Computed values

* B2 AlIr (Pm-3m), iron replacing aluminum, 1 in 16: DFT (PBE) (remark: doubtful: it includes the strain energy of another functional's geometry) energy of substitution 1.76 eV
* (100)-oriented CuF<sub>8</sub>Rh surface (Imm2), 6.2 Å film: r²SCAN+rVV10 maximum atom-resolved spin moment 0.828 μ_B
* ordered Mg<sub>0.6</sub>Zn<sub>0.4</sub>O (C2/m): rigid-ion Morse (force field) cell volume per atom 9.3 Å³/atom
* ordered Ge<sub>0.9</sub>Si<sub>0.1</sub> (Cm), neutral germanium vacancy defect (site 1 of 9), 30-atom cell, Si-rich: DFT (LDA) (remark: doubtful) E<sub>form</sub> 2.03 eV
* As<sub>2</sub>CrFe (Pmc2<sub>1</sub>): SevenNet-l3i5 (machine-learned potential) (remark: doubtful: it relaxed to a cell whose proportions differ from the given one's by over 8%) minimum optical phonon frequency ω<sub>min</sub> at the Γ point (imaginary modes negative) 106.8 cm⁻¹
* N<sub>2</sub>ScY (P4/mmm): hybrid DFT (HSE06) computed energy gap 0.97 eV
* (100)-oriented O<sub>4</sub>TaV surface (Cmmm), 6.6 Å film: CHGNet 0.3.0 (machine-learned potential) surface energy γ 0.90 J/m2
* Ga<sub>3</sub>SSe<sub>2</sub> (Cm), sheet, 1 layer: PET-OMat-S+D3(BJ) (machine-learned potential) E<sub>form</sub> -0.55 eV atom⁻¹
* (110)-oriented MnZn surface (Pm-3m), 6.2 Å film: DFT (PBEsol) density of states within about 0.2 eV of the Fermi energy 0.876 states/eV per atom, spin polarisation in the vicinity of the Fermi level -55.64 %, maximum atom-resolved spin moment 3.390 μ_B
* ordered Sn<sub>0.25</sub>Si<sub>0.75</sub>O<sub>2</sub> (C2/m): rigid-ion Morse (force field) cell volume per atom 9.2 Å³/atom
* Ga<sub>6</sub>SSe<sub>2</sub>Te<sub>3</sub>, sheet: DFT (PBE) E<sub>form</sub> -0.48 eV atom⁻¹
* (010)-oriented S<sub>3</sub>SiZn surface (Cc), 11.1 Å film: DFT (PBE) (remark: doubtful: it includes the strain energy of another functional's geometry) surface energy γ 0.41 J/m2
* NiAs-type SnCu (P63/mmc), (10-10) surface, 10.9 Å film: DFT (PBE) work function φ 4.33 eV
* GeHfO<sub>8</sub>TiZr (Pm): DFT (r2SCAN) crystallographic density D<sub>x</sub> 3.911 g/cc, mean distance to the closest neighbouring atom 1.858 Å, lattice parameter a 6.217 Å, lattice parameter b 3.873 Å, c 9.138 Å, angle β between the conventional lattice vectors a and c 90.14 deg
* Ge<sub>4</sub>S<sub>7</sub>Se<sub>3</sub>Sn, sheet: PET-OMat-S (machine-learned potential) enthalpy of mixing from the two-dimensional end members Sn<sub>5</sub>S<sub>7</sub>Se<sub>3</sub> and Ge<sub>5</sub>S<sub>7</sub>Se<sub>3</sub> of the same structure type 11.07 meV per atom
* lautite (CuAsS) (Pnma): DFT (LDA) density of states within about 0.4 eV of the Fermi energy 0.084 states/eV per atom
* Sb<sub>2</sub>SnTe<sub>4</sub>, neutral tellurium vacancy defect (6-fold site) in a sheet, 28-atom cell, from the pure elements: SCAN (remark: doubtful: it includes the strain energy of another functional's geometry) E<sub>form</sub> 1.88 eV
* (001)-oriented face-centered cubic ruthenium surface, 7.5 Å film: DFT (PBE) density of states within about 0.2 eV of the Fermi energy 1.488 states/eV per atom
* (10-10)-oriented hcp palladium surface, 9.4 Å film: DFT (PBEsol) surface energy γ 1.67 J/m2; vs experimental value: Pd (fcc, Fm-3m): mean surface energy 2.1 J/m²
* chalcopyrite copper gallium diselenide: vdW-DF2 computed smallest direct gap 0.269 eV; vs experimental value: band gap 1.68 eV (chalcopyrite, 300 K)
* Bi<sub>3</sub>SbTe<sub>6</sub>, arsenic replacing tellurium (site 3 of 6) in a sheet, 1 in 12: DFT (PBE) work function φ 5.15 eV
* W3Mo2 (C2/m), (100) surface, 19.5 Å film: DFT (r2SCAN) (remark: doubtful: it includes the strain energy of another functional's geometry) surface energy γ 3.69 J/m2
* B<sub>3</sub>Re<sub>7</sub> (P6<sub>3</sub>mc): DFT (r2SCAN) density of states within about 0.4 eV of the Fermi energy 0.488 states/eV per atom
* (001)-oriented MoW<sub>2</sub> surface (Fmmm), 6.7 Å film: DFT (LDA) density of states within about 0.2 eV of the Fermi energy 0.894 states/eV per atom
* AlInO<sub>3</sub> (R3m), neutral indium self-interstitial, 35-atom cell, from the pure elements: RPBE (remark: doubtful: it includes the strain energy of another functional's geometry) E<sub>form</sub> 6.29 eV
* (110)-oriented zircon-type lutetium phosphate surface, 7.2 Å film: HSE06@PBE computed smallest direct gap 6.326 eV; vs experimental value: bulk LuPO4 (I41/amd): band gap 8.27 eV (approximate)
* Hf<sub>2</sub>SSe<sub>2</sub>Te (Pm), neutral selenium-on-sulfur antisite defect, 24-atom cell: rev-vdW-DF2 (remark: doubtful) density of states within about 0.4 eV of the Fermi energy 0.106 states/eV per atom
* ScAlCl6 (R-3, #148): hybrid DFT (HSE06) computed energy gap 4.43 eV
* C<sub>5</sub>Hf<sub>2</sub>Si<sub>3</sub> (Cm), vanadium replacing hafnium (site 1 of 2), 1 in 6: AM05 (remark: doubtful: it includes the strain energy of another functional's geometry) energy of substitution 0.54 eV
* (11-20)-oriented AlAsGaSb surface (R3m), 10.6 Å film: DFT (LDA) (remark: doubtful: it includes the strain energy of another functional's geometry) surface energy γ 0.71 J/m2
* NiCuAl2 (P4/mmm), (110) surface, 6.2 Å film: DFT (PBEsol) work function φ 4.72 eV
* yttrium oxychloride (YOCl) (P4/nmm), (101) surface, 9.9 Å film: SCAN (remark: doubtful: it includes the strain energy of another functional's geometry) surface energy γ 0.90 J/m2